Simulation summary

bare Si0.5Ge0.5(100), with buckled dimers (p(2×2)), Si atom (bonded to 3 H and N; one of 3 alike) of intact adsorbed trisilylamine, coverage 0.82 per nm² by PBEsol ΔSCF on r2SCAN+rVV10 geometries (remark: its lab check passed, but had no case like this; one random arrangement of the alloy; at best metastable, as a reacted form is lower) → EB(Si 2p3/2) (adsorbate-free surface E_vac = 0, calibrated to one experimental line) 106.44 eV, Si 2p3/2 binding energy shift relative to the substrate peak 2.15 eV
elementary step CH3CHCH2* → CH2CHCH2* + H* on CoAl(110) (Al/Co termination, AlCl precoverage 6.6 nm⁻²), surface cell area 0.91 nm² by r2SCAN+rVV10//rev-vdW-DF2 (remark: not checked against measurements; an adsorbed state may be short-lived; the slab's lower magnetic state isn't used) → reaction energy with each species adsorbed separately 0.56 eV
the reaction Al(CH3)(Cp)* → Al(Cp)* + CH3* on Al-terminated NiAl(100) by rev-vdW-DF2 (remark: the saddle is mainly another motion than the bond's breaking) → TS Al···C distance (bond cleavage) 3.58 Å, transition-state imaginary-mode wavenumber with immobile slab atoms, sign dropped 142 cm⁻¹, q_ads(TS), net Bader charge -3.23 e, change in forward activation energy on including zero-point energy -0.03 eV
the reactant complex of the gas-phase ligand exchange Cu(iPr-amd) + SiCl4 → CuCl + SiCl3N(C(CH3)(NCH(CH3)2))(CH(CH3)2), singlet; iPr-amd: N,N'-diisopropylacetamidinate by PW6B95-D3(BJ)//ωB97X-D3(BJ) (remark: not checked against measurements) → enthalpy minus the summed enthalpies of the isolated reactants, all at 298 K -57.6 kJ/mol
amorphous Ga-Zn oxide (Ga:Zn = 1:5), Ga atom (bonded to 4 O at 1.83 to 1.86 Å) (the lower in coupling of 2 such), defect-free, quenched sample 4 by DFT-r2SCAN (remark: such values missed their lab check; a learned potential made the glass) → ⁷¹Ga quadrupolar coupling constant C_Q -16.8 MHz, η (EFG) 0.68
aqueous cleavage of the Si-O bond of Si(OH)3-OB(OH)3⁻ (a cluster model of borosilicate glass) by HF with HCl, with 3 extra water molecules treated explicitly, 1 mol L⁻¹ preassembled etchant, via an associative pathway by r2SCAN-D4/SMD//B3LYP-D4 (remark: this method missed its lab check) → ΔG‡ at 25 °C (maximum rise in G from the reactants or any prior minimum) 45.0 kJ/mol, decadic logarithm of the Eyring–Polanyi rate per bond in s⁻¹ at 25 °C with the pre-formed etchant complex at 1 mol dm⁻³ 4.9
O vacancy with added H near the amorphous La2O3/amorphous SiO2 interface, z = 6.1 Å into amorphous La2O3, with z = 0 at interface 1 by DFT-HSE06 (remark: one site in one model; the passivant doesn't stay bonded at the defect; its depth differs with its charge; this method missed its lab check) → isotropic 139La hyperfine splitting constant of the atom bearing the most spin density, in the +2 charge state 363.3 MHz
diamond cubic silicon (space group Fd-3m, No. 227), S substitutional, electrically neutral by r2SCAN + T-matrix (remark: not checked against measurements; rough, as its electronic state depends on the k-points; sensitive to a small gap between the defect's levels) → lowest resonance frequency of phonon scattering from scattering phase shifts, sharp and broad resonances alike 2.7 THz
a 5-layer stack of H-MoTe2 in AbA BcB CaC AbA CaC stacking, sites lettered from the bottom, anions in capitals by DFT (LDA) (remark: not checked against measurements; the LDA lacks long-range dispersion) → per-interface interlayer cohesive energy 13.65 meV Å⁻²
amorphous indium gallium zinc oxide with an atomic ratio of In:Ga:Zn = 4:2:3, In atom (bonded to 5 O; 3.99 Å from the defect) (the lower in coupling of 2 such) at an O vacancy with one H 2.2 Å away (charge -1; as H on metal; the missing O was bonded to 1 In, 1 Ga and 2 Zn; the metals nearest to the vacant site are Zn at 1.4 Å, Ga at 1.5 Å, Zn at 2.0 Å, In at 2.4 Å and Zn at 3.4 Å) by HSE06 on r2SCAN geometries (remark: such values missed their lab check, which had only other elements; a learned potential made the glass; it may ionize in a larger cell; metals trap two of the electrons, and in HSE06 such forms are almost never as stable as charge +1) → ¹¹⁵In NMR quadrupolar coupling parameter C_Q -178 MHz
the reaction HCHO* → HCO* + H* on Ir(111) precovered with 7.8 CO per nm², 1.03 nm² cell by r2SCAN+rVV10//rev-vdW-DF2 (remark: not checked against measurements; the layer rearranges into a higher form than its reference, and a lower one may exist) → reaction energy with each species adsorbed separately -0.66 eV
alpha-Al2O3 (space group R-3c), C on O's site next to Zn on Al's site, charge +1, atom: C with 2 O at 1.56 to 1.57 Å, 1 Zn at 2.01 Å and 2 Al at 2.02 to 2.16 Å, part of the defect by HSE06 ΔSCF on r2SCAN geometries (remark: such values missed their lab check) → C 1s core-level shift with respect to C_Al in the +1 charge state -5.84 eV